## monoclinic ZrO2 [No. 14], Ge–Ta defect pair (Ge_{Zr}–Ta_{Zr})
DFT-r2SCAN results
remark: some electrons of Ge_Zr–Ta_Zr(-2) may be the host's own
ε(-/2-) − E_v: 4.20 eV

## orthorhombic AlVMoO7(010) surface [No. 62], 2 O termination above AlVMoO3, from the bulk band edges
DFT-HSE06 results
ionisation energy: 9.64 eV

## beta-GeSe2(001) surface [No. 14], 3 Se termination above 2 Se
r2SCAN+rVV10 results
vertical relaxation of surface selenium (negative towards the centre of the slab): -0.01 angstrom

## ScPu2Br6 [C2/m]
r2SCAN+rVV10 results
saturation magnetic polarisation J_s: 0.56 T